{"formula": "orthorhombic Li3Ti3Ir3SnSi2", "sg": "Imm2", "case": "+0.75% biaxial strain in the (100) plane", "xc": "PET-OMAD-S (machine-learned potential)", "remark": "without LO-TO splitting", "maximum zone-center phonon frequency (no LO-TO splitting) [1/cm]": 474}
{"formula": "monoclinic ZrHf2TaN4", "sg": "P2/m", "xc": "DFT-PBEsol", "remark": "without LO-TO splitting", "maximum zone-center phonon frequency (no LO-TO splitting) [1/cm]": 571}
{"formula": "monoclinic GaNbO4", "sg": "C2/m", "xc": "DFT-r2SCAN", "remark": "without LO-TO splitting", "maximum zone-center phonon frequency (no LO-TO splitting) [1/cm]": 919}
{"formula": "monoclinic HfZrGe2O8", "sg": "Cm", "case": "at 20 GPa", "xc": "DFT-PBEsol", "remark": "without LO-TO splitting", "maximum zone-center phonon frequency (no LO-TO splitting) [1/cm]": 872}
{"formula": "hexagonal Rb2CdZnSb2", "sg": "P-6m2", "xc": "PET-MAD-S 1.6+D3(BJ) (machine-learned potential)", "remark": "without LO-TO splitting", "maximum zone-center phonon frequency (no LO-TO splitting) [1/cm]": 192}
{"formula": "cubic Ca2SiGeO6", "sg": "Fm-3m", "xc": "rigid-ion Morse (force field)", "remark": "without LO-TO splitting", "maximum zone-center phonon frequency (no LO-TO splitting) [1/cm]": 1000}
{"formula": "tetragonal Mg3CdS4", "sg": "P-4m2", "xc": "DFT-PBEsol", "remark": "without LO-TO splitting", "maximum zone-center phonon frequency (no LO-TO splitting) [1/cm]": 390}
{"formula": "Ga4AlAs5", "sg": "Imm2", "xc": "GFN1-xTB (tight binding)", "remark": "without LO-TO splitting", "maximum zone-center phonon frequency (no LO-TO splitting) [1/cm]": 325}
{"formula": "rhombohedral HgZn4STe4", "sg": "R3m", "xc": "Stillinger-Weber (force field)", "remark": "without LO-TO splitting", "maximum zone-center phonon frequency (no LO-TO splitting) [1/cm]": 394}
{"formula": "tetragonal NiAl4Ga", "sg": "P4/mmm", "xc": "DFT-r2SCAN", "remark": "without LO-TO splitting", "maximum zone-center phonon frequency (no LO-TO splitting) [1/cm]": 347}
{"formula": "WAg3", "sg": "Pmmm", "xc": "DFT-HSE06", "remark": "without LO-TO splitting", "maximum zone-center phonon frequency (no LO-TO splitting) [1/cm]": 178}
{"formula": "BaIrAs2", "sg": "R-3m", "xc": "SevenNet-0 (machine-learned potential)", "remark": "doubtful: it relaxed to a cell whose proportions differ from the given one's by over 8%; without LO-TO splitting", "maximum zone-center phonon frequency (no LO-TO splitting) [1/cm]": 173}
{"formula": "In2S2Se", "sg": "R-3m", "xc": "r2SCAN+D3(BJ)", "remark": "without LO-TO splitting", "maximum zone-center phonon frequency (no LO-TO splitting) [1/cm]": 289}
{"formula": "tetragonal NbPt2", "sg": "I4/mmm", "xc": "optB86b-vdW", "remark": "without LO-TO splitting", "maximum zone-center phonon frequency (no LO-TO splitting) [1/cm]": 174}
{"formula": "rhombohedral InGa4P3As2", "sg": "R3m", "case": "+0.5% uniaxial strain along [11-20]", "xc": "SevenNet-0+D3(BJ) (machine-learned potential)", "remark": "without LO-TO splitting", "maximum zone-center phonon frequency (no LO-TO splitting) [1/cm]": 357}
{"formula": "tetragonal Zr2Pt2GaAs", "sg": "I-42d", "xc": "DFT-PBEsol", "remark": "without LO-TO splitting", "maximum zone-center phonon frequency (no LO-TO splitting) [1/cm]": 240}